When the reaction O-[C4H12NSi]* + MoOCl4 → O-MoCl4(O[C4H12NSi])* at a full inhibitor layer of bis(dimethylamino)dimethylsilane (bound by SiMe2(NMe2)2 + H* → SiC4H12N* + C2H7N; 2.1 per nm²), less one molecule per cell, on a-SiO2 (4.1 OH/nm²) (1.45 nm² cell, gas at 10 Pa) is calculated with transition-state theory on HSE06-D3(BJ)//r2SCAN+rVV10 (remark: not checked against measurements; its electronic state is in doubt; one patch of a glass that a learned potential made; the adsorbed precursor is ionized, so this holds only at about one per cell; the reference layer relaxed to a lower form; the slab has a lower form; with estimated vibrations), the log10 of the rate constant of the reaction from the adsorbed state in s⁻¹ (400 °C) is -6.7.